compound & symmetry & system & method & remark & result \\
\hline
interstitial C at the coincidence interface of Si-terminated CoSi2(111) with bcc Ta(110) & - & one solute per 1.22 nm² of interface, lattice-matched at 5:8 surface cells with a 24.7° twist, mismatch strain of 0.5% and -1.5% taken up by Ta & RPBE & the same calculation in r2SCAN missed its lab check; an idealized interface, with no sites tried inside the Ta; it's nearly two separate defects in one place; on the faces it's nearly two separate defects; the conductor would break within itself first & free-surface minus interface segregation energy per solute atom (Rice-Wang, negative = embrittling), with the solute on the CoSi₂ fracture surface 1.78 eV \\
amorphous Zn2SiO4 & - & reaction Zn-O + HCl → Zn-Cl + H-O of one molecule with one Zn-O bond, at one 2.04 Å bond picked for a low transition state, with the attacked Zn bonded to 5 O, and the leaving O to 1 Si and 2 Zn at angles of 104° and 125° to the bond, before the molecule comes & r²SCAN+rVV10 & a learned potential made the glass & Bader charge on Zn at the site of attack 1.39 e; Bader charge on the leaving O atom -1.47 e \\
Ru₆₀Al₁₅N₂₅ in the amorphous state & - & amorphized by a melt-quench cycle & LDA on PBEsol geometries & its elements have begun to separate, so it may depend on the cell's size; a learned potential made the glass & density of states at the Fermi level 0.72 states/(eV atom) \\
In diffusion along the (11-21)[1-100] symmetric tilt grain boundary in hcp Ru & - & - & PBEsol & the same calculation in r2SCAN missed its lab check & Q along [11̄00] (formation + migration) 3.42 eV; Q along [112̄6̄] (formation + migration) 3.42 eV; activation energy difference relative to bulk diffusion, along the easiest direction -1.63 eV; activation enthalpy of s·δ·Dgb relative to volume diffusion, lowest-energy direction -2.19 eV \\
gaseous ZrFCl & - & name: chlorofluorozirconium & binary-encounter-Bethe (BEB) theory on G0W0 levels//ωB97X-D3(BJ) & not checked against measurements & maximum total electron ionization cross section σ_max 9.93 Å²; energy of the electron-impact ionisation cross-section maximum 71 eV \\
MoP & P-6m2 & dissolved V, rich limits set by the pure elements or spontaneous vacancies, ignoring other compounds & RPBE on r²SCAN geometries & not checked against measurements & Q_int (equilibrium, Mo-rich, from the most stable site) 6.02 eV; Q_int (equilibrium, P-rich, from the most stable site) 7.27 eV \\
reaction of adsorbed Si₂H₆ with adsorbed chlorine to form adsorbed SiH₃SiH₂ and adsorbed HCl on Co/Si-terminated CoSi(100) carrying 8.5 preadsorbed Cl atoms per nm² & - & slab area 1.17 × 10⁻¹⁴ cm² per cell & rev-vdW-DF2 & not checked against measurements; the surface itself rearranges; it may split as it lands; the layer rearranges into a higher form than its reference, and a lower one may exist & ΔrE for separately adsorbed species 0.19 eV \\
Rh(111) + 16.1 Cl/nm² (adsorbed on the bare surface) & - & removal of one surface atom as RhCl3(g), periodic surface cell, 0.75 nm² in area & r²SCAN+rVV10 & not checked against measurements; a rebuilt layer, which a real surface needn't reach; an upper bound; r2SCAN+rVV10's magnetism here may be an artefact & removal energy of the most easily removed site found, with surface species providing any ligands 3.12 eV \\
atomic Pt on a single PtSe₂ sheet (1T polytype, isolated adatom) & - & - & PBEsol & the same calculation in r2SCAN+rVV10 missed its lab check on barriers & activation energy for adatom hopping along the easiest direction 0.159 eV \\
adsorbate-free Co(0001) & - & S atom (bonded to 2 H, and to 2 Co of the surface) of intact adsorbed H2S, coverage = 1.19/nm2 & r²SCAN ΔSCF on r²SCAN+rVV10 geometries & at best metastable, as a reacted form is lower & BE(S 2p3/2) relative to the Fermi edge with single-line experimental calibration 164.02 eV \\
α-cristobalite SiO2(101) with 4.9 single silanols per nm² & - & reaction O-Co(EtCp)* + H2O → O-Co(OH)* + EtCpH (co-reactant's ligand exchange; following O-H* + Co(EtCp)2 → O-Co(EtCp)* + EtCpH; the grafted Co is bonded to one O and one OH of the surface), 1.63 nm² cell & transition-state theory on RPBE//r²SCAN+rVV10 & r2SCAN+rVV10 missed its lab check on barriers; a spin crossing wasn't calculated & log10(rate/s⁻¹) per free site from the gas at 1 Torr, 100 °C -4.3; log10(rate/s⁻¹) per free site from the gas at 1 Torr, 200 °C -3.0; log10(rate/s⁻¹) per free site from the gas at 1 Torr, 300 °C -2.1; log10(rate/s⁻¹) per free site from the gas at 1 Torr, 400 °C -1.5 \\
gaseous SbCl3(SMe2) & - & name: trichloro(dimethyl sulfide)antimony & ωB97X-D3(BJ) & - & zero-point energy 2.217 eV \\
corundum (Al₂O₃) & - & complex of oxygen-site carbon and a vacant oxygen site, spin state with total moment 1 μB for defect charge -1 and 0 μB for defect charge -2, metastable form of the defect at charge -1 & DD-r²SCAN & such values missed their lab check & vertical luminescence energy for conduction-band electron capture, initial defect charge -1 2.61 eV; Franck-Condon photoionization energy for electron release from charge -2 5.49 eV; vertical photoluminescence energy for hole capture at charge -2 4.66 eV; vertical absorption energy for exciting a valence band electron to the defect at charge -1 7.54 eV \\
H abstraction from adsorbed AlH2Cp, giving adsorbed AlHCp and adsorbed H, on Al/Co-terminated CoAl(110) & - & - & rev-vdW-DF2 & this method missed its lab check; an adsorbate's ring lies on the surface, and has nearly left its metal & forward barrier Ea,fwd, referenced to the adsorbed reactant 0.04 eV \\
interstitial hydrogen in amorphous indium tungsten oxide (In:W = 14:1) & - & sample-averaged value & DD-PBE0 + transition-state theory with r²SCAN prefactors & a learned potential made the glass; the activation energy is too high, to judge by measurements on In-Ga-Zn oxides & log10 D_eff [cm²/s] (T = 100 °C, EF = CBM, trapping at q = -1) -18.3; log10 D_eff [cm²/s] (T = 200 °C, EF = CBM, trapping at q = -1) -14.8; log10 D_eff [cm²/s] (T = 300 °C, EF = CBM, trapping at q = -1) -12.5; log10 D_eff [cm²/s] (T = 400 °C, EF = CBM, trapping at q = -1) -10.9 \\
TaN & P6̄m2 & interstitial manganese atom & RPBE on r²SCAN geometries & not checked against measurements & heat of solution of Mn from bulk manganese 7.44 eV \\
clean m-HfO₂(001) & - & O atom (bonded to C, and to Hf of the surface) of intact adsorbed Mo(CO)6, coverage = 0.95/nm2 & r²SCAN ΔSCF on r²SCAN+rVV10 geometries & not checked against measurements; the surface is metastable, as it has a lower form; a bond of the surface opens & shift in O 1s binding energy from O bonded to C in gaseous hexacarbonylmolybdenum -1.25 eV; initial-state part of the O 1s shift (relative to O bonded to C in gaseous hexacarbonylmolybdenum) -0.01 eV; final-state (screening) part of the O 1s shift (relative to O bonded to C in gaseous hexacarbonylmolybdenum) -1.24 eV \\
tetragonal PbTiO3 & P4mm & Si on O's site, on the 1b site with 1 Ti neighbours at a mean 1.76 Å, in the growth that favours it most, with chemical potentials relative to the elements of -3.77 eV for Si and -2.69 eV for O & r²SCAN with HSE06 band edges & a lower state may be missing; not checked against measurements & charge-state +4 formation energy (EF at the VB maximum) -0.28 eV; charge-state 0 formation energy (EF at the VB maximum) 9.05 eV; charge-state -2 formation energy (EF at the VB maximum) 13.33 eV \\
hydroxylated anatase TiO2(001), with 4.7 terminal OH per nm² & - & Br atom (in Br3Ti; bonded to Ti; accepting an H bond from O) of the adsorbed product of the step O-H* + TiBr4 → O-TiBr3* + HBr, coverage 0.78 per nm² & r²SCAN ΔSCF on r²SCAN+rVV10 geometries & not checked against measurements; the real surface's full reconstruction is left out; the product may have lower forms & Br 3d5/2 binding energy minus that of Br bonded to Ti in gaseous TiBr₄ -1.46 eV; initial-state contribution to the Br 3d5/2 core-level shift relative to Br bonded to Ti in gas-phase TiBr₄ -0.41 eV; final-state contribution to the Br 3d5/2 core-level shift relative to Br bonded to Ti in gas-phase TiBr₄ -1.05 eV \\
(0001)-oriented β-Si₃N₄ with 6.0 NH₂ and 6.0 NH surface species per nm² & - & band of the Si-N stretch of NH2 bonded to Si (the lower in wavenumber of 2 such; one mode per cell) at the reacting site after the step N-HfCl(NH2)2* + NH3 → N-Hf(NH2)3* + HCl (earlier: HfCl4 binds at N-H and loses Cl as HCl, then NH3 replaces the grafted group's Cl with NH2, releasing HCl (twice)), computational cell 1.5 nm² in area & PBEsol & the product may have lower forms & average length of the stretching bonds 1.754 Å \\
amorphous In-Ga-Zn-O (In:Ga:Zn = 2:1:1) & - & O vacancy with one H 2.0 Å away (charge 0; as H on metal; the missing O was bonded to 1 In, 1 Ga and 1 Zn; the metals nearest to the vacant site are Ga at 1.7 Å, In at 2.3 Å, Zn at 2.6 Å, Zn at 2.9 Å and Ga at 3.4 Å) & HSE06 on r²SCAN geometries & not checked against measurements; a learned potential made the glass; this form is never the stable one in HSE06 & standard deviation of the full EPR spectrum due to In, Ga and H hyperfine splittings 104.9 mT; RMS field spread σB of the whole In, Ga and H EPR hyperfine pattern about its center of gravity (largest single-nucleus contribution excluded) 16.2 mT; effective fraction of the ~170-atom cell over which the spin is delocalised (participation ratio) 0.027 \\
amorphous Ga-Zn oxide (Ga:Zn = 5:1) & - & H atom (neighbours Ga at 1.62 Å (which has 3 O), Zn at 1.79 Å (3 O); nearest O at 2.58 and 2.61 Å) at an O vacancy with one H 2.2 Å away (charge 0; as H on metal; the missing O was bonded to 2 Ga and 1 Zn; the metals nearest to the vacant site are Ga at 1.8 Å, Ga at 2.0 Å, Zn at 2.4 Å, Ga at 3.1 Å and Ga at 3.1 Å) & LAK on r²SCAN geometries & not checked against measurements; a learned potential made the glass; this form is never the stable one in HSE06 & one-third of the trace of the ¹H hyperfine tensor 6.9 MHz; ¹H HFCC (smallest-magnitude principal component) 4.7 MHz; ¹H hyperfine coupling tensor principal component (intermediate in magnitude) 5.6 MHz; largest-magnitude eigenvalue of the ¹H hyperfine matrix 10.5 MHz \\
gaseous Ni(CO)(CNMe) & - & name: carbonyl(methyl isocyanide)nickel & G0W0@ωB97X-D3(BJ)//ωB97X-D3(BJ) & not checked against measurements & binding energy of occupied level 7, counted from the highest, with levels of like energy grouped 15.0 eV; binding energy of occupied level 8, counted from the highest, with levels of like energy grouped 17.0 eV; binding energy of occupied level 9, counted from the highest, with levels of like energy grouped 18.1 eV; binding energy of occupied level 10, counted from the highest, with levels of like energy grouped 19.1 eV; binding energy of occupied level 11, counted from the highest, with levels of like energy grouped 25.5 eV; binding energy of occupied level 12, counted from the highest, with levels of like energy grouped 30.4 eV \\
amorphous indium zinc oxide (1:3 In:Zn) with one O replaced by Cl & - & O site originally coordinated by three Zn at 1.98, 2.03 and 2.04 Å and one In at 2.06 Å & HSE06 (relaxed in HSE06) & a learned potential made the glass; not checked against measurements; one site in one model & Fermi level, counted upwards from the conduction band minimum, at which the ion takes two electrons and parts into a neutral O vacancy and a distant ion (charge +1) 0.49 eV \\
S substituting for Cu at the Σ5 (310)[001] symmetric tilt grain boundary in θ-CuAl2 & - & segregant areal density 2.2 nm^-2 & r2SCAN & may include another fault beside the boundary; the solute changed the boundary's structure & shortest S-Al contact 2.31 Å; shortest S-Cu contact 2.32 Å; net Bader charge of the S solute atom -1.84 e; grain boundary expansion relative to the clean boundary, measured along the boundary normal 0.12 Å \\
Zn at the Σ5 (210)[001] symmetric tilt grain boundary in bcc W & - & one solute atom per 0.90 nm² & PBEsol & only its sign in r2SCAN was checked against measurements; the fracture surfaces are metastable & Δ(2γ_int) per solute atom in the Rice-Wang model, solute at its most stable site on either fracture surface (negative = embrittling) -1.33 eV \\
SiFI₃ adsorbate on Mo₅Si₃(110), Si-terminated & - & - & rev-vdW-DF2 & - & d(I_ads–Mo_surf), shortest 2.83 Å; d(F–Si) in the adsorbate 1.61 Å; length of the longest Si-I bond within the adsorbed species 2.67 Å \\
one Se atom on free-standing graphene with a trivacancy & - & - & rev-vdW-DF2 on r²SCAN+rVV10 geometries & barely checked against measurements & binding energy at the most stable site (relative to the free atom, positive if bound) 5.19 eV \\
indium zinc oxide (amorphous, 2 In per 1 Zn) & - & O atom (bonded to 2 In and 2 Zn; 2.84 Å from the defect) at an O vacancy holding one H (charge +1; as H on metal; the missing O was bonded to 3 In; nearest metals In at 2.1 Å, In at 2.2 Å, In at 2.5 Å, Zn at 3.1 Å and Zn at 3.1 Å) & r2SCAN & such values missed their lab check; a learned potential made the glass & NQCC C_Q for ¹⁷O 2.90 MHz; EFG asymmetry parameter η 0.65 \\
HfZrO4 & Pc & C on O's site next to Ti on Hf's site, polar orthorhombic phase, Hf and Zr in alternate (001) planes, charge -2, at a 4-fold site of O, C1 symmetry, local vibrational mode: the only one, mainly a stretch of Ti-C & r2SCAN & - & mode kinetic energy fraction on the defect C 0.79; mode KE fraction on one Ti (1.88 Å from defect C) 0.07; mode kinetic energy fraction on O at 2.67 Å from the defect's C 0.03 \\
Si-site V near the boundary between SiO₂ and polar-face 4H-SiC & - & 1.3 Å deep in 4H-SiC from interface 2, SiO₂ on the (0001̄) C face, 4-fold C-coordinated site & HSE06 & one site in one model & net spin moment of the cell at charge 0 1 μ_B; d(V–C), shortest bond of the V atom, q = 0 1.951 Å; partial charge of the vanadium atom from intrinsic atomic orbitals, charge state 0 1.16 e; largest local magnetic moment by Hirshfeld analysis, on V, charge state 0 0.96 μ_B \\
Cu₂Al₃ & P3̄m1 & O at a vacancy of Cu near Cu on Al's site, replacing a single Al atom at Wyckoff position 2d & PBEsol + defect scattering theory & not checked against measurements & orientationally averaged specific residual resistivity (dilute limit) 28.8 μΩ cm per at.% \\